Computed values

- Ti2TaNbRu4 (P4/mmm), ε = +2% along [110], all other strain components zero: r²SCAN strain energy per atom 5.709 meV/atom, axial stress under uniaxial loading (tensile positive) 6.097 GPa
- GaAlAsP (Pmm2), at 4.5 gigapascals: GGA-PBEsol longest P–neighbour distance in the first coordination sphere 2.340 Å, volumetric change -5.017 %
- Ag4PdNiSn2 (Pm): SevenNet-0 (machine-learned potential) isotropic shear modulus μ (Hill approximation) 11.49 GPa, aggregate Young's modulus Y (VRH) 33.13 GPa, Voigt-Reuss-Hill Poisson ratio ν_VRH 0.442, longitudinal wave velocity of the polycrystalline aggregate 3.349 km s⁻¹, polycrystalline shear wave velocity 1.083 km s⁻¹, θ_D from the mean sound velocity 140.9 K
- Ni2GeSi (Pmc21), -1% uniaxial strain along [010]: PET-OMat-S (machine-learned potential) cell volume per atom 12.8 Å^3/atom
- La3Ga (Pm-3m): GGA-PBE min. optical phonon freq. at Γ (imag. as negative) 19.44 cm-1
- ZrPtS2Se2, isolated sheet: GGA-PBEsol (remark: doubtful) CBM depth below vacuum 5.05 eV
- CdI2-type iron dichloride: rev-vdW-DF2 density of states N(E) averaged over approximately E_F ± 0.2 eV 0.805 states/eV per atom, mean Fermi speed 1.482 10⁵ m/s, spin polarisation near the Fermi level -100 %, maximum site-projected spin moment 3.498 Bohr magnetons; vs measured: FeCl2 (hexagonal, R-3m): ordered moment = 4.4 μB (for Fe, neutron diffraction)
- ScSnGeSbSe5 (P3m1), (0001) in-plane biaxial strain of -2%: r²SCAN (remark: doubtful: it includes the strain energy of another functional's geometry) strain energy per atom -1.976 meV/atom
- TiWNb5Ru7 (Amm2): PET-OMat-S (machine-learned potential) E_f -0.18 eV atom⁻¹
- TlNa2 (P6/mmm): GGA-PBE (remark: doubtful) density of states N(E) averaged over approximately E_F ± 0.2 eV 0.594 states/eV per atom, mean Fermi speed 4.743 10⁵ m/s
- In4Ga3As7 (R3m): HSE06+D4 computed E_gap 0.48 eV
- AgNa3O2 (R-3m): PBE+U+D3(BJ) elastic constant C11 55.57 GPa, elastic constant C12 36.57 GPa, elastic constant C13 28.99 GPa, elastic constant C33 42.45 GPa, elastic constant C44 0.85 GPa